DFT results

| Compound | Case | Functional | Atomic spin population (Voronoi partitioning) [electrons] |
|---|---|---|---|
| Si | C_i defect, charge -1, spin 1/2, about Cs symmetry, nucleus: Si with 4 Si at 2.37 to 2.44 Å, 3.36 Å from the atom with the most spin | DD-PBE0 on HSE06 geometries | 0.038 |